GaAl3N4 (space group Pm) | AFQMC on cohesion (with the RPA's size correction) | cohesive energy by AFQMC 5.54 eV per atom | share of the cohesive energy that comes from correlation 36 %
2H-lead iodide | AFQMC on cohesion (with the RPA's size correction) | cohesive energy by AFQMC 2.751 eV per atom | share of the cohesive energy that comes from correlation 51 % [measured: cohesive energy = 2.019 eV per atom]
Al2GeSe (space group I-42d, #122) | AFQMC on cohesion (with the RPA's size correction) | cohesive energy by AFQMC 3.901 eV per atom | share of the cohesive energy that comes from correlation 39 %
BaSrO2 (space group R-3m, #166) | AFQMC on cohesion (with the RPA's size correction) | cohesive energy by AFQMC 5.124 eV per atom | share of the cohesive energy that comes from correlation 38 %
chalcopyrite MgSiAs2 (space group I-42d) | AFQMC on cohesion (with the RPA's size correction) | cohesive energy by AFQMC 3.462 eV per atom | share of the cohesive energy that comes from correlation 46 %
α-strontium cyanamide | AFQMC on cohesion (with the RPA's size correction) | cohesive energy by AFQMC 5.64 eV per atom | share of the cohesive energy that comes from correlation 37 %
BaCd2P2 (space group P-3m1) | AFQMC on cohesion (with the RPA's size correction) | cohesive energy by AFQMC 2.952 eV per atom | share of the cohesive energy that comes from correlation 50 %
Ag2GeTeO6 (space group R3) | AFQMC on cohesion (with the RPA's size correction) | cohesive energy by AFQMC 3.901 eV per atom | share of the cohesive energy that comes from correlation 56 %
Ca2(O2)F2 (space group C2/m) | AFQMC on cohesion (with the RPA's size correction) | cohesive energy by AFQMC 4.98 eV per atom | share of the cohesive energy that comes from correlation 32 %
cesium hexachloroplumbate(IV) (space group Fm-3m, #225) | AFQMC on cohesion (with the RPA's size correction) | cohesive energy by AFQMC 3.07 eV per atom | share of the cohesive energy that comes from correlation 37.5 %
LiAlGeS4 (space group I-4, #82) | AFQMC on cohesion (with the RPA's size correction) | cohesive energy by AFQMC 4.09 eV per atom | share of the cohesive energy that comes from correlation 37 %
K2NaSb (space group Cmcm, #63) | AFQMC on cohesion (with the RPA's size correction) | cohesive energy by AFQMC 1.89 eV per atom | share of the cohesive energy that comes from correlation 51 %
MgSb2Te4 (space group R-3m, #166) | AFQMC on cohesion (with the RPA's size correction) | cohesive energy by AFQMC 2.76 eV per atom | share of the cohesive energy that comes from correlation 75 %
BaZn2F6 (space group P-31m) | AFQMC on cohesion (with the RPA's size correction) | cohesive energy by AFQMC 4.209 eV per atom | share of the cohesive energy that comes from correlation 25 %
BeGeP2 (space group I-42d) | AFQMC on cohesion (with the RPA's size correction) | cohesive energy by AFQMC 4.01 eV per atom | share of the cohesive energy that comes from correlation 43 %
wurtzite AlN (space group P63mc) | AFQMC on cohesion (with the RPA's size correction) | cohesive energy by AFQMC 5.84 eV per atom | share of the cohesive energy that comes from correlation 33.9 % [measured: cohesive energy = 1113 kJ/mol (heats of formation)]
NaGe2N3 (space group Cmc21, #36) | AFQMC on cohesion (with the RPA's size correction) | cohesive energy by AFQMC 4.30 eV per atom | share of the cohesive energy that comes from correlation 49 %
alpha-TeO2 (space group P41212) | AFQMC on cohesion (with the RPA's size correction) | cohesive energy by AFQMC 3.66 eV per atom | share of the cohesive energy that comes from correlation 68 % [measured: cohesive energy = 3.57 eV per atom (heats of formation)]
AuInSe2 (space group I-42m, #121) | AFQMC on cohesion (with the RPA's size correction) | cohesive energy by AFQMC 3.244 eV per atom | share of the cohesive energy that comes from correlation 49 %
Li2AgF3 (space group P-3m1, #164) | AFQMC on cohesion (with the RPA's size correction) | cohesive energy by AFQMC 3.89 eV per atom | share of the cohesive energy that comes from correlation 31 %
BaAuO2 (space group C2/m, #12) | AFQMC on cohesion (with the RPA's size correction) | cohesive energy by AFQMC 4.326 eV per atom | share of the cohesive energy that comes from correlation 53 %
rock-salt magnesium selenide (space group Fm-3m, #225) | AFQMC on cohesion (with the RPA's size correction) | cohesive energy by AFQMC 3.595 eV per atom | share of the cohesive energy that comes from correlation 34 % [measured: MgSe (phase not stated): cohesive energy = 662 kJ/mol (heats of formation)]
CaAs2 (space group Pna21) | AFQMC on cohesion (with the RPA's size correction) | cohesive energy by AFQMC 3.21 eV per atom | share of the cohesive energy that comes from correlation 52 %
CsHPO3F (space group P-1) | AFQMC on cohesion (with the RPA's size correction) | cohesive energy by AFQMC 4.54 eV per atom | share of the cohesive energy that comes from correlation 37 %